DFT results

## Ru(0001) surface with a 1/4 ML p(2×2) oxygen adlayer in hcp hollow sites, surface Ru atom (bonded to H, O and 9 Ru; 1.2 Å below the adsorbate-free surface's top heavy atom) beside reacted PhSH (split into C6H5S (on O and Ru) and H (on Ru)), coverage 0.99 per nm²
r²SCAN+rVV10 results
remark: other products may be lower
interatomic distance between bonded Ru and H atoms: 1.87 angstrom
interatomic distance between bonded Ru and O atoms: 1.94 angstrom
lower end of the Ru–Ru bond-length range: 2.54 angstrom
max. Ru-Ru bond distance: 2.88 angstrom

## amorphous In-Ga-Zn-O (In:Ga:Zn = 1:1:2), O atom (bonded to 2 In and 2 Ga; 3.09 Å from the defect) at an O vacancy holding one H (charge -1; as H on metal; the missing O was bonded to 2 Ga and 1 Zn; nearest metals In at 1.8 Å, Zn at 2.1 Å, Ga at 2.7 Å, In at 3.0 Å and Ga at 3.1 Å)
DFT-r2SCAN results
remark: not checked against measurements; a learned potential made the glass; it may ionize in a larger cell; metals trap two of the electrons, and in HSE06 such forms are almost never as stable as charge +1; without the cell's charged background, about 0.2 eV higher per unit of positive charge; with the core hole its sign may differ
initial-state ΔBE(O 1s) vs. the O mean in the defect-free film: 0.13 eV
O 1s binding energy shift in the initial-state approximation, relative to the same atom without the defect: -0.40 eV

## 4H-SiC (P63mc) with Sb on 2.78% of the C sites (1.3×10²¹ cm⁻³), periodic array of neutral dopants, site beside 4 Si (hexagonal), at the undoped r2SCAN lattice, site symmetry 3m
DFT-r2SCAN results
remark: not checked against measurements; another form is close in energy, and other methods may prefer it
interatomic distance from Sb averaged over its first nearest neighbors (1NN): 2.301 angstrom
shortest nearest-neighbour bond length at the antimony atom: 2.296 angstrom
length of the longest bond between antimony and its nearest neighbours: 2.315 angstrom
displacement of the Sb atom from its ideal lattice site: 0.00 angstrom
mean bond distance between the atom to be replaced and its first neighbours in the perfect host crystal: 1.886 angstrom
direction-averaged linear strain of the lattice at zero stress: 1.049 %

## low-density non-crystalline InGaZnO₄ (mass density 5.24 g/cm³), Zn atom (bonded to 5 O; to 4 O without the defect; 2.76 Å from the defect) at interstitial H (charge +1; as a hydroxyl; nearest metals Ga at 2.3 Å, Zn at 2.6 Å, Zn at 2.8 Å, Ga at 3.3 Å and In at 3.5 Å)
LAK on r²SCAN geometries results
remark: such values missed their lab check; a learned potential made the glass
⁶⁷Zn quadrupolar coupling constant C_Q: 8.8 MHz

## monoclinic HfO2 (P21/c), Sn on Hf's site, charge -2
DFT-r2SCAN results
remark: such values missed their lab check
initial-state O 1s core-level binding energy shift relative to the pristine crystal for an atom 3.6 Å from the defect center: -0.29 eV
initial-state O 1s core-level binding energy shift relative to the pristine crystal for an atom 4.4 Å from the defect center: -0.58 eV
initial-state O 1s core-level binding energy shift relative to the pristine crystal for an atom 4.5 Å from the defect center: -0.55 eV

## the reaction CHCHCHCC* → CHCHCH* + C2* on Si-terminated CoSi2(111) precovered with 16.1 Si per nm², 1.12 nm² cell
harmonic transition-state theory on r²SCAN+rVV10//rev-vdW-DF2 results
remark: the same calculation in rev-vdW-DF2 missed its lab check on clean surfaces' barriers; the surface itself rearranges; the products may have a lower form, or attract
base-10 logarithm of the per-site reverse rate constant in s⁻¹ at 300 °C and unit coverages: 8.6

## the gas-phase reaction WBr4 + SiH4 → WHBr3 + SiH3Br
ωB97M(2)//PBE0-D3(BJ) results
remark: not checked against measurements; oxidative addition wasn't searched
single-step enthalpy barrier at 298 K from separated reactants: 76.9 kJ/mol

## amorphous In-Ga-Zn oxide (In:Ga:Zn = 10:1:1), H atom (of a hydroxyl; nearest O at 0.994 and 1.68 Å; its O has Zn at 1.98 Å (which has 5 O), Zn at 2.11 Å (4 O), In at 2.28 Å (5 O)) at an O vacancy holding two H (charge +2; as one H on metal and a hydroxyl; the missing O was bonded to 2 In, 1 Ga and 1 Zn; nearest metals In at 2.1 Å, Zn at 2.2 Å, In at 2.2 Å, Ga at 2.4 Å and Ga at 3.7 Å)
LAK on r²SCAN geometries results
remark: such values missed their lab check, which had only other elements; a learned potential made the glass
quadrupolar coupling C_Q(²H): 0.205 MHz
EFG tensor asymmetry: 0.04

## methylated amorphous SiO₂ with 2.8 Si-CH₃/nm² and 1.4 OH/nm² (model of SiOCH), Ge2H6 adsorbed, 1.45 nm² cell
HSE06-D3(BJ)//r²SCAN+rVV10 results
remark: not checked against measurements; one patch of a glass that a learned potential made; the slab may have a lower form
molecular adsorption energy (negative if bound): -0.60 eV

## gas-phase reaction Te(CF3)2 → Te(CF3) + CF3
a collision-limit estimate on ωB97M-V//PBE0-D3(BJ) results
remark: not checked against measurements; spin-orbit coupling is treated only roughly
upper-limit estimate of log10(k_∞ / s⁻¹) at T = 200 °C: -4.1
upper-limit estimate of log10(k_∞ / s⁻¹) at T = 300 °C: 0.0
upper-limit estimate of log10(k_∞ / s⁻¹) at T = 400 °C: 2.9

## fcc Rh(111) / D022 Al3Nb(112) junction, listed from the bottom up, matched at 13:3 surface cells, strained by up to 2.4%, each crystal's close-packed rows turned from the last one's by 21°
DFT-r2SCAN results
remark: this method missed its lab check; an idealized interface; it has moments that may be an artifact
work of adhesion between lower rhodium and upper Al₃Nb: 4.20 J/m²

## gaseous EtPO3H2, name: ethylphosphonic acid
B2GP-PLYP-D3(BJ)//ωB97X-D3(BJ) results
remark: not checked against measurements
adiabatic ionization energy: 10.10 eV